When the neutral Se_{S} defect (site 3 of 4) in WSSe (P3m1) (calculated in a cell of 36 atoms) is calculated with PBE+D3(BJ), the mean outward NN displacement Δr around the defect is 0.041 Å and the largest displacement of a host atom is 0.048 Å. When the neutral V_{Cd} defect (site 1 of 2) in CdZn2Se3 (P3m1) (calculated in a cell of 48 atoms) is calculated with DFT-r2SCAN, the mean outward NN displacement Δr around the defect is -0.235 Å and the largest displacement of a host atom is 0.249 Å. When the neutral V_{H} defect in beta-AlH3 (calculated in a cell of 64 atoms) is calculated with DFT-PBE, the mean outward NN displacement Δr around the defect is -0.043 Å and the largest displacement of a host atom is 0.095 Å. When a neutral Mo vacancy in WMoO6 (P4mm) (32-atom cell) is calculated with DFT-PBEsol, the mean outward NN displacement Δr around the defect is -0.150 Å and the largest displacement of a host atom is 0.880 Å.